Compound; Case; Functional; Remark; Transition-state Bader charge of the reacting Si atom [e]; Transition-state Bader charge of the reacting O atom [e]; Transition-state Bader charge of the reacting Mo atom [e]; Transition-state Bader charge of the reacting Cl atom [e]
amorphous SiO2 surface bearing 4.1 OH groups per nm²; "reaction [C2H5O]* + MoOCl4 → Cl* + [C2H5O]MoOCl3 at a full inhibitor layer of ethanol (bound by EtOH + OH* → C2H5O* + H2O; 3.4 per nm²), less one molecule per cell,, 1.45 nm² surface unit cell"; r2SCAN+rVV10; "one patch of a glass that a learned potential made; the slab has a lower form"; 3.31; -1.28; 2.49; -0.63